Task: estimate the r2SCAN meta-GGA result for EuYAl4 in F-43m.
Answer: ρ 4.63 g/cc, decomposition energy (negative if stable) 9 meV per atom, E_coh per atom 3.95 eV per atom and DOS at the Fermi level 0.48 per eV per atom

Q: What does r2SCAN meta-GGA give for Sr2SF2 in P-3m1?
A: The ρ is 3.94 g/cc, the decomposition energy (negative if stable) is 27 meV per atom and the E_coh per atom is 5.16 eV per atom.

Q: What does r2SCAN meta-GGA give for K2NiF4-type K2MgF4?
A: The ρ is 2.88 g/cc, the decomposition energy (negative if stable) is -3 meV per atom and the E_coh per atom is 4.39 eV per atom.
Experimentally, K2MgF4 (I4/mmm) has a density of 2.88 g/cm³ (pycnometry).

Q: What does r2SCAN+rVV10 give for Na2SnS2 in Pnma?
A: The ρ is 3.18 g/cc, the decomposition energy (negative if stable) is 41 meV per atom and the E_coh per atom is 3.37 eV per atom.

Q: What does r2SCAN meta-GGA give for NaLaTi2O6 in Cmcm?
A: The ρ is 4.82 g/cc, the decomposition energy (negative if stable) is 31 meV per atom and the E_coh per atom is 6.43 eV per atom.

Task: estimate the r2SCAN+rVV10 result for TlScS2 in P3m1.
Answer: ρ 5.26 g/cc and E_coh per atom 4.70 eV per atom

Task: estimate the r2SCAN+D4 result for TiNF in I41md.
Answer: ρ 3.64 g/cc and decomposition energy (negative if stable) 180 meV per atom

Task: estimate the r2SCAN meta-GGA result for NaBaThF7 in P21/m.
Answer: ρ 5.73 g/cc, decomposition energy (negative if stable) 26 meV per atom and E_coh per atom 5.60 eV per atom

Q: What does GGA-PBE give for KRh2Pb2 in I4/mmm?
A: The ρ is 8.03 g/cc, the E_coh per atom is 3.69 eV per atom and the DOS at the Fermi level is 0.49 per eV per atom.

Q: What does r2SCAN+rVV10 give for ordered Cd0.2Zn0.8Cl2 in P42/n?
A: The ρ is 3.29 g/cc, the decomposition energy (negative if stable) is 22 meV per atom and the E_coh per atom is 2.81 eV per atom.

Task: estimate the r2SCAN meta-GGA result for Rb3W2Mo4As6 in I4/mmm.
Answer: ρ 6.94 g/cc, decomposition energy (negative if stable) 43 meV per atom, E_coh per atom 4.20 eV per atom and DOS at the Fermi level 0.13 per eV per atom

Q: What does r2SCAN meta-GGA give for Ca26CrS27 in I4/mmm?
A: The ρ is 2.64 g/cc, the decomposition energy (negative if stable) is 15 meV per atom and the E_coh per atom is 4.93 eV per atom.

Task: estimate the r2SCAN+rVV10 result for RbSnCl3 in Pnma.
Answer: ρ 3.56 g/cc, decomposition energy (negative if stable) -7 meV per atom and E_coh per atom 3.33 eV per atom

Q: What does r2SCAN meta-GGA give for RuRhGeAs3 in Pm?
A: The ρ is 8.20 g/cc, the E_coh per atom is 4.45 eV per atom and the DOS at the Fermi level is 0.157 per eV per atom.

Task: estimate the rev-vdW-DF2 result for vacancy-ordered double perovskite Cs2SnBr6 in Fm-3m.
Answer: ρ 4.53 g/cc and decomposition energy (negative if stable) -81 meV per atom

Q: What does r2SCAN meta-GGA give for CaCoAlO4 in P21/m?
A: The ρ is 4.21 g/cc.

Q: What does r2SCAN meta-GGA give for Gd3Ni2 in R-3?
A: The ρ is 8.56 g/cc, the decomposition energy (negative if stable) is 17 meV per atom, the E_coh per atom is 4.51 eV per atom and the DOS at the Fermi level is 0.73 per eV per atom.

Q: What does r2SCAN meta-GGA give for CuMg2O2Cl in R-3m?
A: The ρ is 3.62 g/cc, the decomposition energy (negative if stable) is 115 meV per atom and the E_coh per atom is 4.45 eV per atom.

Task: estimate the r2SCAN meta-GGA result for MgRh2Ir2Be2 in I4/mmm.
Answer: ρ 12.16 g/cc, decomposition energy (negative if stable) 123 meV per atom, E_coh per atom 5.29 eV per atom and DOS at the Fermi level 0.85 per eV per atom

Q: What does rev-vdW-DF2 give for Cs3KCuCl5 in Imm2?
A: The ρ is 3.80 g/cc and the decomposition energy (negative if stable) is 33 meV per atom.

Q: What does r2SCAN+rVV10 give for Nb2SiTe2 in R3m?
A: The ρ is 6.93 g/cc, the decomposition energy (negative if stable) is 244 meV per atom, the E_coh per atom is 5.09 eV per atom and the DOS at the Fermi level is 0.55 per eV per atom.

Task: estimate the r2SCAN meta-GGA result for dry ice (CO2).
Answer: ρ 1.68 g/cc, decomposition energy (negative if stable) -216 meV per atom and E_coh per atom 5.80 eV per atom
As measured, it has a density of 1564 kg/m³ (solid, 194.75 K, solid at sublimation point).

Task: estimate the r2SCAN meta-GGA result for YTaC2 in Fd-3m.
Answer: ρ 9.27 g/cc, decomposition energy (negative if stable) 12 meV per atom, E_coh per atom 7.45 eV per atom and DOS at the Fermi level 0.14 per eV per atom

Q: What does r2SCAN meta-GGA give for Mn7Hg2Al10 in P4/nmm?
A: The ρ is 6.03 g/cc, the E_coh per atom is 3.35 eV per atom and the DOS at the Fermi level is 0.396 per eV per atom.

Q: What does r2SCAN meta-GGA give for Na2Si4O9 in P1?
A: The ρ is 2.38 g/cc, the decomposition energy (negative if stable) is 40 meV per atom and the E_coh per atom is 5.90 eV per atom.
Measurements on Na2Si4O9 (ertixiite, cubic) find a density of 2.34 g/cm³ (calculated from X-ray cell).

Q: What does r2SCAN meta-GGA give for Sc2Al6H in Imm2?
A: The ρ is 3.02 g/cc, the E_coh per atom is 3.90 eV per atom and the DOS at the Fermi level is 0.26 per eV per atom.

Task: estimate the r2SCAN meta-GGA result for CsLa2H2S2 in R-3m.
Answer: ρ 4.51 g/cc

Task: estimate the r2SCAN meta-GGA result for Ca3GeO5 in P63mc.
Answer: ρ 3.77 g/cc, decomposition energy (negative if stable) 196 meV per atom and E_coh per atom 5.40 eV per atom
When Ca3GeO5 (triclinic, P-1) is measured, the density is 3.55 g/cm³.

Task: estimate the r2SCAN meta-GGA result for layered perovskite Sr2TiO4.
Answer: ρ 5.01 g/cc, decomposition energy (negative if stable) -11 meV per atom and E_coh per atom 6.15 eV per atom
As measured, it has a density of 4.7 g/cm³.

Task: estimate the r2SCAN meta-GGA result for rutile TaO2 in P42/mnm.
Answer: ρ 10.07 g/cc, decomposition energy (negative if stable) 84 meV per atom, E_coh per atom 7.35 eV per atom and DOS at the Fermi level 0.37 per eV per atom
In the lab, it shows a density of 10 g/cm³ (tetragonal, 298 K).

Task: estimate the r2SCAN meta-GGA result for K4P2O7 in C2/c.
Answer: ρ 2.49 g/cc, decomposition energy (negative if stable) -13 meV per atom and E_coh per atom 4.76 eV per atom
As measured, K4P2O7 (phase not stated) has a density of 2.33 g/cm³.

Q: What does r2SCAN meta-GGA give for Ti2AlN in P63/mmc?
A: The ρ is 4.35 g/cc, the decomposition energy (negative if stable) is -41 meV per atom, the E_coh per atom is 5.73 eV per atom and the DOS at the Fermi level is 0.46 per eV per atom.
When it is measured, the density is 4.31 g/cm³ (hexagonal H phase, 298 K, calculated from lattice parameters).